| Compound | Symmetry | Case | Method | Remark | Result |
|---|---|---|---|---|---|
| delafossite YCuO2 | R-3m | (10-10) surface, 7.1 Å film | DFT-PBEsol | - | mean distance to the nearest neighbour 1.866 Å; distance between the film's outermost nuclei 6.188 Å; shortest distance between two atoms 1.714 Å |
| Hf3Au5 | P4/mmm | - | r2SCAN+SOC | - | density of states within about 0.4 eV of the Fermi level 0.481 states/eV per atom |
| Hf2Ta2C3 | R3m | (11-20) surface, 8.0 Å film | r2SCAN+SOC | doubtful: it includes the strain energy of another functional's geometry | surface energy 3.3 J/m² |
| Zn4Au2Zr3 | - | (001)-oriented film, ~14 Å thick ({10-11} of the parent hexagonal lattice), outermost Zn replaced by Cu | HSE12s | - | density of states within about 0.2 eV of the Fermi level 0.538 states/eV per atom |